Calculations on Co(CH2CHCH2)* dissociation to Co* + CH2CHCH2* over Al/Co-terminated CoAl(110) with r2SCAN+rVV10//rev-vdW-DF2 (remark: this method puts whole depositions too far uphill; the energy of spin polarization is rev-vdW-DF2's; the program warned about an electronic state; the slab's lower magnetic state isn't used) yield a ΔE of reaction with adsorbates at infinite separation of 0.14 eV.
Calculations on conversion of the ring substituent C(CH)(CH3) to C(C)(CH3) in adsorbed cyclo[C(C(CH)(CH3))CCHC(CH3)(O)CHCH], with release of H* onto Ru(10-11) with rev-vdW-DF2 (remark: not checked against measurements) yield a ΔE of reaction with adsorbates at infinite separation of -0.19 eV.
With DFT (r2SCAN), we obtain for the H interstitial in cubic V (No. 229) (most stable site, H next to 4 V) (remark: run without spin, though r2SCAN would give the crystal moments; rough, from a coarse k-mesh) a V_rel of 2.6 Å³.
With r2SCAN on r2SCAN+rVV10 geometries, we obtain for a surface O atom (bonded to 3 Zn, and to Hf of the adsorbate; level with the adsorbate-free surface's top heavy atom) beside the adsorbed product of the step Hf(NEtMe)4 → Hf(NEtMe)3* + NEtMe* on bare (10-10) facet of hexagonal wurtzite ZnO (coverage 0.75 per nm²) (remark: the product may have lower forms) a ground-state q_Bader(O) of -1.30 e and a Bader charge on O in the core-hole state, including the charge of the hole of -0.81 e.
With rev-vdW-DF2, we obtain for the reaction CH3NCH2* → CH3NCH* + H* on Si-terminated hexagonal MoSi2(10-11) (remark: not checked against measurements) a ΔE of reaction with adsorbates at infinite separation of -0.16 eV.
With HSE06 on r2SCAN geometries, we obtain for an In atom (bonded to 5 O and 1 H; to 6 O without the defect; 1.94 Å from the defect) at an O vacancy holding two H (charge +2; as one H on metal and a hydroxyl; the missing O was bonded to 1 In and 3 Zn; nearest metals Zn at 1.9 Å, In at 1.9 Å, Zn at 2.0 Å, Zn at 3.1 Å and Zn at 3.2 Å) in low-density non-crystalline InGaZnO4 (mass density 4.75 g/cm³) (remark: such values missed their lab check, which had only other elements; a learned potential made the glass) a nuclear quadrupole interaction constant C_Q(¹¹⁵In) of 90 MHz.
Calculations on diffusion of interstitial Ag in hexagonal WC (No. 187) with PBEsol on r2SCAN geometries (remark: not checked against measurements) yield an in-plane migration barrier, (001) plane of 1.82 eV, an upper limit on the migration energy for diffusion in all three dimensions of 4.21 eV, a formation energy of the highest transition state for Ag migration, referenced to bulk Ag of 15.05 eV, an E_int − E_min, with E_int for the true interstitial and E_min for the lowest-energy form, on a host site of 0.38 eV and an interstitial migration energy Em along a path that never takes a substitutional site of 4.25 eV.
Calculations on V_Cu–V_Al complex in trigonal Cu2Al3 (No. 164) with RPBE (remark: the same calculation in r2SCAN missed its lab check on diffusion in compounds; its lowest form is 2 × Cu vacancy plus Cu on Al's site; a lower path may exist) yield an activation energy for migration within the ab plane of 0.68 eV, a basal-plane diffusion activation energy Q, E_f + Em, stoichiometric composition at 300 °C of 0.95 eV, a saddle-point energy relative to the unreconstructed defect, in the basal plane of 0.45 eV, a migration barrier along c of 0.82 eV, a c-axis diffusion activation energy Q, E_f + Em, stoichiometric composition at 300 °C of 1.09 eV and a saddle-point energy relative to the unreconstructed defect, along c of 0.59 eV.
With rev-vdW-DF2, we obtain for the band of the Si-H stretch of SiH bonded to C and two Cl (one mode per cell) at the reacting site after the step SiH2Cl2(g) → SiHCl2* + H* (at the two atoms of one dimer (bare Si and bare C)) on pristine Si(001)(2×1) (2.4 nm² cell) (remark: not checked against measurements; the product may have lower forms) an IR band intensity per simulation cell (electric field along the surface normal) of 0.4 km/mol.
Calculations on orthorhombic Zr2CuSi4 (No. 63) (r2SCAN structure, axes c < a < b) with PBEsol + Boltzmann transport with a constant relaxation time (remark: the same calculation in r2SCAN missed its lab check on Hall coefficients for a constant mean free path; a component's sign depends on the scattering that is assumed; so anisotropic that a polycrystal's value can lie far from the mean) yield an ordinary Hall coefficient R0 at 295 K in a weak field parallel to a (negative for electron-like carriers) of 7.72 ×10⁻¹⁰ m³/C, an ordinary low-field Hall coefficient RH for B ∥ b at 295 K (negative for electrons) of -0.801 ×10⁻¹⁰ m³/C, a 295 K low-field ordinary Hall coefficient (B along c, electrons negative, holes positive) of 10.8 ×10⁻¹⁰ m³/C and an orientationally averaged weak-field ordinary Hall coefficient at 295 K of 5.90 ×10⁻¹⁰ m³/C.
Calculations on a complex of the H interstitial and substitutional Al on the Si site in 4H-SiC (4H polytype, charge 0, Cs symmetry, local vibrational mode: the 2nd highest of 4, a bend or wag of H across its bond to C) with DFT (r2SCAN) yield a mode kinetic energy fraction on the defect H of 0.88, a mode KE fraction on one C (1.10 Å from defect H) of 0.09, a mode kinetic energy fraction on the defect Al of 0.03 and an angle between the c axis and the displacement of the defect H atom of 62 °.
Calculations on nitrogen vacancy near the Si3N4/Si(001) interface (3.7 Å into the amorphous Si3N4 from interface 1, total charge +1, reaction: the N vacancy + H2 → 2 H on its cations) with r2SCAN + transition-state theory with a kT/h prefactor (remark: one path at one site in one model; a route with other bond changes is lower; not checked against measurements) yield a log10 of the ZPE-corrected forward rate constant in s⁻¹ at 125 °C of -10.8, a log10 of the ZPE-corrected forward rate constant in s⁻¹ at 400 °C of -0.9, a log10 kr (s⁻¹, ZPE-corrected, T = 125 °C) of -19.8 and a log10 kr (s⁻¹, ZPE-corrected, T = 400 °C) of -6.2.
Calculations on gaseous MoO(NHSi(NH2)3)F3 with ωB97X-V yield a magnitude of the dipole moment of 6.78 D.
With transition-state theory on r2SCAN+rVV10, we obtain for the reaction Ge-H* + BCl3 → Ge-Cl* + BHCl2 on Si0.5Ge0.5(100)-(2×1):H (1 H per dimer atom) (1.22 nm² cell, gas at 10 Pa) (remark: this method missed its lab check on sticking probabilities; one random arrangement of the alloy) an Arrhenius activation energy of the reaction from the adsorbed state at 250 °C of 0.52 eV, a log10(A / s⁻¹) for the reaction from the adsorbed state at 250 °C of 11.7, a decadic logarithm of the rate coefficient in s⁻¹ for reaction out of the adsorbed state at 250 °C of 6.7, a log10 of the rate constant of the reverse reaction in s⁻¹ at 250 °C of 7.3 and a log10 of the reactive sticking coefficient at 250 °C of -6.9.
With HISS, we obtain for the Mo interstitial in monoclinic HfO2 (net spin 1 μB at charge +3 and 2 μB at charge +2, in a metastable form at charge +2) (remark: a lower electronic state was found; the host also self-traps holes; such barriers missed their lab check, and real ones can be far lower) a non-radiative hole-capture barrier by Marcus theory, starting from charge state +2 of 0.78 eV.
With scalar-relativistic PBE0, we obtain for the Cl–Br pair (neutral atoms, isolated) (lowest electronic state found, head-on collision, by centre-of-mass energy) (remark: not checked against measurements) a minimum internuclear distance at a collision energy of 1000 eV of 0.526 Å and a minimum internuclear distance at a collision energy of 3000 eV of 0.3502 Å.
Calculations on the aqueous equilibrium [VO2(H2O)4]⁺ + C2H4O2 ⇌ [VO2(C2H4O2)(H2O)3]⁺ + H2O (ligand, in any protonation state: acetate) with PBE0-D3(BJ)/SMD//B3LYP-D4 with no outer waters (remark: not checked against measurements, and ωB97M-V/SMD's mean absolute error on binding constants is 8.1 log units) yield a log K at 25 °C of 0.1.
Calculations on the 18 Ga atoms in amorphous oxide of In and Ga in the atomic ratio 3:1 (defect-free, quenched sample 4) with DFT (r2SCAN) (remark: not checked against measurements; a learned potential made the glass) yield a site-averaged Ga 1s binding energy shift ΔEB neglecting final-state effects for the 10 atoms with a first coordination shell of 4 O, relative to the overall Ga average of 0.05 eV and a site-averaged Ga 1s binding energy shift ΔEB neglecting final-state effects for the 7 atoms with a first coordination shell of 5 O, relative to the overall Ga average of -0.09 eV.
With rev-vdW-DF2, we obtain for ferromagnetic Co(0001) with one Co atom at a depth of 4.0 Å replaced by C (C relaxes off the site) a vertical position of C above the clean surface's outermost atoms of -4.79 Å, a Δr(C) relative to the lattice site of 1.48 Å, a distance between C and the closest Co atom of 1.82 Å, a Bader net atomic charge Q(C) of -0.70 e, a change in the slab's magnetic moment of -3.6 μB and a Δr_max (host atoms) of 0.10 Å.
Calculations on CH2CH(ads) → CH2C(ads) + H(ads) on Si-terminated Mo5Si3(110) with harmonic transition-state theory on r2SCAN+rVV10//rev-vdW-DF2 (remark: the same calculation in rev-vdW-DF2 missed its lab check on barriers; the barrier may be too low, as DFT didn't follow the whole path) yield a log10 kf(200 °C) in s⁻¹ of 6.2, a log10 kf(300 °C) in s⁻¹ of 7.4, a log10 kf(400 °C) in s⁻¹ of 8.3 and a log₁₀(k_−1/s⁻¹), reverse step, per site with θ = 1 for each reacting adsorbate, T = 300 °C of 3.9.
With LC-ωPBE-D3(BJ)/SMD//B3LYP-D4 with no outer waters, we obtain for the aqueous conversion of [Ba(C4H4O6)(H2O)7] (distorted bicapped square antiprismatic, singlet, ligand bound by 2 alcohol OH and 1 carboxyl O, protonated at coordinated alcohol O ×2) to [Ba(C4H4O6)(H2O)6] (capped square antiprismatic, singlet, ligand bound by 2 alcohol OH and 1 carboxyl O, protonated at coordinated alcohol O ×2) (balanced by liquid water; ligand, in any protonation state: L-tartrate) (remark: not checked against measurements) a standard ΔG at 25 °C of -14.5 kJ/mol.
Calculations on the reaction Hf(MeCp)2Me(OMe) → Hf(MeCp)2(OMe)* + Me* (Hf(MeCp)2Me(OMe) = methoxo(methyl)bis(methylcyclopentadienyl)hafnium) at a full inhibitor layer of butanethiol (bound by BuSH → C4H9S* + ½ H2; 6.1 per nm²), less one molecule per cell, on clean Cu(111) (1.48 nm² cell, gas at 10 Pa) with transition-state theory on rev-vdW-DF2//r2SCAN+rVV10 (remark: not checked against measurements; a lower path may exist; a surface atom is drawn up, over an unknown barrier; an unconfirmed saddle; with estimated vibrations) yield an Arrhenius activation energy of the reaction from the adsorbed state at 250 °C of 2.96 eV, a decadic logarithm of the rate coefficient in s⁻¹ for reaction out of the adsorbed state at 250 °C of -17.0 and a log10 of the site-normalised forward rate (s⁻¹) at 250 °C, reverse step neglected of -27.1.
With HSE06 ΔSCF, we obtain for a Si atom (bonded to 2 O at 1.62 Å and 2 N at 1.74 to 1.77 Å; 2.1 Å into the amorphous SiO2 from the interface) in a stack of nitrided SiO2 on (110) silicon (remark: atoms' shifts narrowly missed their lab check; one small model of the interface; the frozen core made Si's shifts 12% too large in test molecules; includes this model's interface dipole) an EB − ⟨EB⟩ for Si 2p (average taken inside the Si layer) of 3.12 eV.
With hybrid DFT (HSE06), we obtain for an N dangling bond (backed by two Si) near the interface of Si3N4 on the polar faces of GaN (3.3 Å into the amorphous Si3N4 from interface 2, the N face, (000-1), of GaN against Si3N4, total charge 0, reaction: N-H → bare N + H on a nearby anion) (remark: one path at one site in one model; the reactants have a lower arrangement; not checked against measurements) an energy of the initial state relative to the neutral passivated site alone of 0.32 eV.
Calculations on one H2 molecule in amorphous-phase ZrO2 with PBE0-D3(BJ) on r2SCAN+rVV10 geometries (remark: not checked against measurements; a learned potential made the glass; for the intact gas, which may also react with the glass) yield a median over 5 cells of the minimum solution energy (relative to the free gas, negative if bound) of 0.02 eV.
With hybrid DFT (HSE06), we obtain for Th3P4-type La3Te4 (r2SCAN structure) (remark: without dispersion, so weakly bound layers or chains may lie too far apart) a ballistic conductance per unit area across the (001) plane of 0.252 ×10¹⁵ S/m², a ballistic conductance per unit area across the (110) plane of 0.255 ×10¹⁵ S/m² and a ballistic conductance per unit area across the (111) plane of 0.265 ×10¹⁵ S/m².
With PW6B95-D3(BJ)//ωB97X-D3(BJ), we obtain for the gas-phase abstraction Ir(MeCp)(chd) + OH → Ir(cyclo[C(CH2)CHCHCHCH])(chd) + H2O (chd: 1,3-cyclohexadiene) (remark: the same calculation in ωB97M-V missed its lab check on activation energies) an activation enthalpy at 298 K relative to the separated reactants on the doublet surface of -16.4 kJ/mol.
Calculations on the reaction MoO2Cl2 → MoO2Cl* + Cl* (dissociative adsorption) on clean Ag(111) (1.15 nm² cell) with transition-state theory on rev-vdW-DF2//r2SCAN+rVV10 (remark: r2SCAN+rVV10 missed its lab check on barriers; the saddle may be that of another motion) yield a log10 of the gas-surface reaction rate in s⁻¹ per free site at a reactant gas pressure of 1 Torr and 300 °C of 4.1, a log10 of the gas-surface reaction rate in s⁻¹ per free site at a reactant gas pressure of 1 Torr and 400 °C of 3.7, a base-10 logarithm of the rate constant (s⁻¹) at 100 °C, with the start of the path as the reference state of 11.1, a base-10 logarithm of the rate constant (s⁻¹) at 200 °C, with the start of the path as the reference state of 11.3, a base-10 logarithm of the rate constant (s⁻¹) at 300 °C, with the start of the path as the reference state of 11.5 and a base-10 logarithm of the rate constant (s⁻¹) at 400 °C, with the start of the path as the reference state of 11.6.
With rev-vdW-DF2 with spin-orbit coupling, we obtain for a stack of WS2, MoS2 and WS2 (bottom to top) in AbA BcB CbC stacking (sites lettered from the bottom, anions in capitals, strained to a common lattice) (remark: not checked against measurements) a calculated band gap of 1.09 eV.
With r2SCAN on HSE06 geometries, we obtain for a missing Ga atom in GaP (charge -1, spin 1, about C3v symmetry, nucleus: P with 4 Ga at 2.36 to 2.39 Å, 3.91 Å from the atom with the most spin, mean of 6 alike) a local spin population from Voronoi analysis of 0.042 electrons.
Calculations on substitutional Sn on the Si site in β-Si3N4 (charge -2, atom: N with 2 Si at 1.62 Å, 1.8 Å from the defect) with HSE06 ΔSCF on r2SCAN geometries (remark: such values missed their lab check) yield a N 1s binding energy shift with respect to the corresponding site in the pristine bulk of -3.56 eV and a N 1s core-level binding energy shift relative to the average over N sites in the perfect crystal of -3.86 eV.
Calculations on the gas-phase dissociative electron attachment e⁻ + MgEtCl → MgEt⁻ + Cl with CCSD(T)//ωB97X-D3(BJ) (remark: not checked against measurements) yield a thermodynamic threshold (T = 0 K) of 3.96 eV.